Simulation summary

WC gives a (100)-oriented film of Sc$_{5}$SiSe$_{4}$ (~9 Å thick ({310} of the parent cubic lattice), outermost Se replaced by S) a work function Φ of 2.79 eV. HSE06 predicts that a (001)-oriented film of BaSnCuSe$_{3}$ (thickness: approx. 9 Å, indexing: ordered cell, substitution: Te for outermost Se) (remark: doubtful) has a work function Φ of 4.98 eV. PBEsol predicts that the (11-20) surface of ZrNbCGe in P-3m1 (6.5 Å film) has a work function Φ of 3.67 eV. r²SCAN predicts that a (110)-oriented film of Ti$_{5}$Ru$_{3}$ (≈9 Å thick, Ru → Mn substitution at the outermost Ru sites) has a work function Φ of 4.42 eV. r2SCAN+rVV10 predicts that tetragonal yttrium dicarbide (001) in I4/mmm (film 15.4 angstroms in thickness) has a work function Φ of 4.31 eV. HSE06 predicts that YAu$_{2}$ (001) in I4/mmm (film 13.4 angstroms in thickness) has a work function Φ of 4.64 eV. BLYP gives In$_{2}$AlN$_{3}$ (10-10) in P-3m1 (film 13.6 angstroms in thickness) a work function Φ of 4.74 eV. r²SCAN predicts that a (10-10)-oriented film of Hf$_{2}$Mn$_{3}$Fe (thickness: approx. 12 Å, indexing: ordered cell, substitution: Co for outermost Mn) (remark: doubtful) has a work function Φ of 3.65 eV.